{"formula": "substitutional F at the O site in low-density amorphous InGaZnO4 (ρ = 5.24 g/cm³)", "case": "at an O site with original bond lengths of 1.84 and 1.84 Å (Ga–O) and 2.04 Å (Zn–O)", "xc": "HISS", "remark": "a learned potential made the glass; not checked against measurements; one site in one model", "O vacancy filling energy relative to ½F2 (q = 0 empty, q = +1 filled, E_F at the CBM, negative if exothermic) [eV]": -3.78, "O vacancy filling energy relative to ½F2 (q = +2 empty, q = +1 filled, E_F at the CBM, negative if exothermic) [eV]": -5.26}